Computed values

compound, space group, system, theory, result
Cu₂ZnGeTe₄, "I4̄, tetragonal", uniaxial strain ∥ [100]: -2%, SevenNet-l3i5 (machine-learned potential), strain energy Es 1.044 meV per atom; uniaxial stress (tension positive) -0.586 GPa
1T-SnS₂, -, under biaxial strain of +1.6% in the (101̄0) plane, DFT (LDA), strain energy Es 2.582 meV per atom; average in-plane stress (σxx + σyy)/2 (tensile > 0) 1.277 GPa
ScAlN2, P3m1, +2% biaxial strain in the (11-20) plane, DFT-PBEsol, strain energy Es 7.188 meV per atom; average in-plane stress (σxx + σyy)/2 (tensile > 0) 4.939 GPa
ordered Sc₀.₅In₀.₂₅Ga₀.₂₅N, "Cmmm, orthorhombic", under biaxial strain of +1.2% in the (100) plane, DFT-r2SCAN, strain energy Es 4.300 meV per atom; average in-plane stress (σxx + σyy)/2 (tensile > 0) 5.247 GPa